Computed values

HSE06@PBE predicts that SrGaSnH in No. 156 (uniaxial [0001] strain of +3%) has a computed band gap of 0.9 eV. WC gives LiCu₂Si in No. 225 (same cell size and shape as LiCu₂Ge) a computed band gap of 0.0 eV.